Calculated properties

β-carborundum, defect pair of a C vacancy and a Si vacancy, 3C polytype, charge +1, spin 3/2, about C3v symmetry, nucleus: Si with 4 C at 1.85 to 1.89 Å, 1.85 Å from the atom with the most spin, mean of 3 alike | DD-PBE0 on HSE06 geometries (remark: a state with opposed spins is lower; not HSE06's ground state; the isotropic part lacks core polarization) | ²⁹Si isotropic hyperfine coupling constant: 10.1 MHz | anisotropic ²⁹Si hyperfine constant b (A∥ = a + 2b): 0.08 MHz
diamond cubic Si [Fd-3m], interstitial C, charge -1, spin 1/2, about Cs symmetry, nucleus: Si with 1 C at 1.76 Å and 2 Si at 2.28 Å, with the most spin | HSE06 (remark: the isotropic part lacks core polarization) | ²⁹Si isotropic hyperfine coupling constant: -124 MHz | anisotropic ²⁹Si hyperfine constant b (A∥ = a + 2b): -42.0 MHz
β-trisilicon tetranitride, defect pair of a substitutional C impurity at the Si site and a substitutional C impurity at the Si site, charge -1, spin 1/2, about C1 symmetry, nucleus: Si with 4 N at 1.73 to 1.78 Å, 2.99 Å from the atom with the most spin | PBEsol on HSE06 geometries (remark: this charge is never the stable one; the isotropic part lacks core polarization) | ²⁹Si isotropic hyperfine coupling constant: -46.8 MHz | anisotropic ²⁹Si hyperfine constant b (A∥ = a + 2b): -2.72 MHz
low quartz (silicon(IV) oxide), substitutional Ir impurity at the Si site, charge -3, spin 1, about C1 symmetry, nucleus: Si with 4 O at 1.56 to 1.65 Å, 3.36 Å from the atom with the most spin | DD-PBE0 on HSE06 geometries (remark: the ground state is unsure; the isotropic part lacks core polarization) | ²⁹Si isotropic hyperfine coupling constant: -3.46 MHz | anisotropic ²⁹Si hyperfine constant b (A∥ = a + 2b): -0.87 MHz
zincblende SiGe [F4̄3m, #216], B at an interstitial site, an ordered alloy, charge 0, spin 1/2, about Cs symmetry, nucleus: Si with 4 Ge at 2.40 to 2.46 Å, 5.85 Å from the atom with the most spin | r²SCAN on HSE06 geometries (remark: this charge is never the stable one; the isotropic part lacks core polarization) | ²⁹Si isotropic hyperfine coupling constant: -61.5 MHz | anisotropic ²⁹Si hyperfine constant b (A∥ = a + 2b): -4.32 MHz
disilicon dinitride oxide (Si₂N₂O) [Cmc2₁, #36], substitutional Sb impurity at the Si site, charge 0, spin 1/2, about C1 symmetry, nucleus: Si with 1 O at 1.64 Å and 3 N at 1.71 to 1.73 Å, 3.09 Å from the atom with the most spin | DD-PBE0 on HSE06 geometries (remark: the isotropic part lacks core polarization) | ²⁹Si isotropic hyperfine coupling constant: 10.5 MHz | anisotropic ²⁹Si hyperfine constant b (A∥ = a + 2b): -0.90 MHz